Simulation summary

| compound | space group | method | remark | heat of formation [eV atom⁻¹] |
|---|---|---|---|---|
| orthorhombic Pd5PtGe3 | Amm2, no. 38 | r2SCAN | - | -0.52 |
| tetragonal ordered Cs0.5Rb0.5Cl | P4/mmm, no. 123 | PBE+D3(BJ) | doubtful: it includes the strain energy of another functional's geometry | -2.09 |